Computed values

Task: estimate the DFT (r2SCAN) result for manganese(III) fluoride (R-3c, No. 167) (on the lattice of CoF3).
Answer: net magnetic moment μ 1.00 μB per atom

Task: estimate the PBEsol+SOC result for CuGeF<sub>6</sub> (P-1, No. 2) (-1.5% biaxial strain in the (001) plane).
Answer: net magnetic moment μ 0.12 μB per atom